Q: What does LAK on r2SCAN geometries give for an O atom (bonded to 2 Ga and 1 Zn; 3.16 Å from the defect) at interstitial H (charge +1; as a hydroxyl; nearest metals Zn at 2.5 Å, In at 2.7 Å, Zn at 2.7 Å, In at 2.8 Å and Ga at 3.1 Å) in amorphous In-Ga-Zn oxide (In:Ga:Zn = 2:3:1) (remark: such values missed their lab check; a learned potential made the glass; includes a lasting rearrangement of the glass)?
A: The quadrupole coupling C_Q of ¹⁷O is 4.20 MHz.

Q: What does LAK on r2SCAN geometries give for an O atom (neighbours Zn at 1.97 Å (which has 3 O), In at 2.15 Å (6 O), In at 2.15 Å (6 O), In at 2.31 Å (6 O); 2.7 Å from the defect) at interstitial H (charge -1; as H on metal; nearest metals Zn at 1.7 Å, In at 2.1 Å, In at 2.2 Å, In at 3.0 Å and In at 3.0 Å) in amorphous In-Zn mixed oxide with a molar In-to-Zn ratio of 2:1 (remark: such values missed their lab check; a learned potential made the glass; usually not the lowest form at this charge)?
A: The quadrupole coupling C_Q of ¹⁷O is 2.74 MHz and the field-gradient asymmetry η is 0.38.

Q: What does HSE06 on r2SCAN geometries give for an O atom (neighbours Ga at 1.89 Å (which has 4 O), Ga at 1.90 Å (4 O), Ga at 2.02 Å (5 O), Ga at 2.05 Å (5 O); 3.69 Å from the defect) at an O vacancy (charge +2; the missing O was bonded to 3 Ga; nearest metals Ga at 1.8 Å, Ga at 1.9 Å, Ga at 2.6 Å, Ga at 3.2 Å and Ga at 3.3 Å) in amorphous Ga-Zn mixed oxide with a molar Ga-to-Zn ratio of 5:1 (remark: such values missed their lab check; a learned potential made the glass; includes a lasting rearrangement of the glass)?
A: The quadrupole coupling C_Q of ¹⁷O is -3.17 MHz and the field-gradient asymmetry η is 0.58.

Q: What does r²SCAN give for an O atom (bonded to 2 In and 1 Ga; 3.64 Å from the defect) at interstitial H (charge -1; as H on metal; nearest metals In at 1.8 Å, Ga at 2.5 Å, Ga at 2.8 Å, Ga at 2.9 Å and Ga at 3.0 Å) in amorphous In-Ga oxide (In:Ga = 2:1) (remark: such values missed their lab check; a learned potential made the glass; usually not the lowest form at this charge; includes a lasting rearrangement of the glass)?
A: The quadrupole coupling C_Q of ¹⁷O is 5.12 MHz and the field-gradient asymmetry η is 0.19.